Computed values

Crystal & System & Theory & Remark & Result & lab value \\
\hline
unmodified copper (111) & ordered monolayer of the thiol C6HF5S (R-SH → RS* + ½ H2, R = pentafluorophenyl), 2.6 molecules/nm², 1 per cell & r2SCAN+rVV10 on rev-vdW-DF2 geometries & this kind of calculation missed its lab check; without the metal adatoms that real thiolates bind; such changes were mostly too negative & WF shift vs. uncoated substrate 0.07 eV & - \\
lanthanum- and tantalum-codoped HfO$_{2}$, space group Pbcn (No. 60), cation-site fractions 6.25% La and 6.25% Ta & zero pressure, one Hf$_{28}$La$_{2}$Ta$_{2}$O$_{64}$ SQS & r2SCAN+rVV10 & - & ECN of O 2.8; mean interatomic distance from O to its bonded neighbors 2.081 angstrom & - \\
transition state in the aqueous cleavage of the Mo-O bond of MoO2(OH)-OMoO2OH (a cluster model of MoO3) by OH⁻ & 3 further explicit waters, etchant at 1 mol/L, hydrolysis; at this point: Mo-O breaks & ωB97M-V/SMD//B3LYP-D4 & - & Mo–O(leaving group) Wiberg bond index 0.06; central Mo atomic charge (IAO) 1.93 e; IAO charge q(O) of the leaving atom -0.81 e & - \\
oxygen atom at a regular site near the amorphous HfO$_{2}$/amorphous InGa$_{3}$Zn$_{2}$O$_{8}$ interface & 5.8 Å into the amorphous HfO2 from interface 1, total charge +1, reaction: O-H → H on another O, sought towards the channel's middle & r2SCAN meta-GGA & one path at one site in one model; the reactants have a lower arrangement; not checked against measurements & forward activation energy 0.44 eV; energy of reaction (final minus initial state) 0.08 eV & - \\
InMe3 adsorbed on α-quartz SiO2(0001) with 9.7 geminal silanols per nm² & coverage 0.70 × 10¹⁴ cm⁻², molecular state & r2SCAN+rVV10 & - & distortion energy of the surface on adsorption 0.25 eV; adsorbate preparation energy 0.07 eV; interaction energy of adsorbate and substrate frozen in their adsorbed geometries -1.11 eV; nonlocal dispersion contribution to the adsorption energy -0.35 eV & - \\
Ir(211)-mediated conversion of Ir(cyclo[C(CH$_{2}$)CHCHCHCH])(1,3-CHD)* to Ir(1,3-CHD)* and cyclo[C(CH$_{2}$)CHCHCHCH]* & chd: 1,3-cyclohexadiene & harmonic transition-state theory on optB88-vdW//rev-vdW-DF2 & the same calculation in rev-vdW-DF2 missed its lab check on barriers; a pose with a barely broken bond is lower; an earlier saddle may be higher & log₁₀ of the forward rate constant k$_{f}$ (s⁻¹) at 200 °C 12.2; log₁₀ of the forward rate constant k$_{f}$ (s⁻¹) at 300 °C 12.4; log₁₀ of the forward rate constant k$_{f}$ (s⁻¹) at 400 °C 12.6 & - \\
gaseous TaCl5(SMe2) & name: pentachloro(dimethyl sulfide)tantalum & ωB97X-D3(BJ) & - & ZPE correction 2.333 eV & - \\
dissociation of adsorbed SiCl$_{2}$ into adsorbed SiCl and an adsorbed Cl atom on Si-terminated IrSi(011) (axes b < a < c) & - & r2SCAN+rVV10//rev-vdW-DF2 & not checked against measurements & reaction energy relative to isolated adsorbed species, without coadsorbate interactions -0.03 eV & - \\
bare W(110) slab & reaction Ru(tmm)(CO)3 → C7H5O3Ru* + H* (by C-H scission; Ru(tmm)(CO)3 = tricarbonyl(trimethylenemethane)ruthenium) at a full inhibitor layer of butanethiol (bound by BuSH → C4H9* + S* + ½ H2; 2.7 per nm²), 1.48 nm² supercell & r2SCAN+rVV10 & not checked against measurements; the inhibitors move aside, over an unknown barrier & adsorbed-product state energy with respect to the isolated reactants -0.31 eV & - \\
O vacancy near the interface of SiO$_{2}$ on Si$_{0.5}$Ge$_{0.5}$(001) at the in-plane lattice constant of Si & 2.1 Å deep in the a-SiO$_{2}$ layer measured from interface 2, bonded to 2 Si & TASK & one site in one model; the defect moves or rebonds away from this site; the same calculation in HSE06 missed its lab check & U_eff = E(q+1) + E(q−1) − 2E(q) at q = +1 -0.92 eV & - \\
corundum-type Ga$_{2}$O$_{3}$ & - & HSE06 (as a correction to r2SCAN forces) & - & cell parameter a 4.986 angstrom; lattice constant c 13.454 angstrom & a = 4.979, c = 13.429 Å (α (corundum type), 297 K, X-ray diffraction) \\
gas-phase dissociative ionization e⁻ + TiCl3(NHtBu) → TiCl2(NHtBu) + Cl⁺ + 2 e⁻ & - & ωB97M-V//ωB97X-D3(BJ) & not checked against measurements & E$_{th}$ (thermochemical, 0 K) 16.90 eV & - \\
a-InGaZnO$_{4}$ obtained at a quenching rate of 270 K ps⁻¹ & O atom (bonded to 2 Ga and 1 Zn; 2.84 Å from the defect) at an O vacancy (charge 0; the missing O was bonded to 1 Ga and 2 Zn; nearest metals Ga at 1.5 Å, Zn at 1.7 Å, Zn at 1.9 Å, Ga at 2.7 Å and Ga at 2.7 Å) & LAK on r2SCAN geometries & such values missed their lab check; a learned potential made the glass; includes a lasting rearrangement of the glass & ¹⁷O NMR quadrupolar coupling parameter C_Q 5.04 MHz & - \\
clean Si(001)-2×1 & reaction AsH3(g) → AsH2* + H* (dissociative adsorption; AsH2 goes to the Ga atom and H to the Si atom) at the two atoms of one dimer (bare Si and bare Ga), 2.36 nm² cell & rev-vdW-DF2//r2SCAN+rVV10 & not checked against measurements & ΔE$_{rxn}$ from the separated reactants to the product -1.59 eV & - \\
Au adatom on free-standing 1H-WSe$_{2}$ monolayer with a W monovacancy & - & r2SCAN+rVV10 & not checked against measurements; leaving the opening costs more & ΔE‡ for passage through the sheet from the most stable site 0.25 eV & - \\
anatase-type TiO$_{2}$ with Ti-site co-doping by 1 Al and 1 Ta per 8 formula units & lowest-energy configuration found, zero stress & DFT-LDA & the same calculation in r2SCAN+rVV10 missed its lab check; these methods wrongly put other TiO2 phases below rutile & total energy with respect to the rutile phase -30.2 meV per formula unit & - \\